Computed values

Within PBE0-1/3, Zn2PtO4 (Cmmm, no. 65) is found to have a theoretical smallest direct gap of 4.727 eV.
Within HSE, Li3AgH4Se4 (P2, no. 3) is found to have a theoretical smallest direct gap of 3.268 eV.
Pb2Zr3O8 (C2/m) was studied in HSE, where its theoretical smallest direct gap equals 4.686 eV.
C2H12F6N6Ti (C2/m) (at 2 GPa) was studied in LDA+U, where its theoretical smallest direct gap equals 2.726 eV.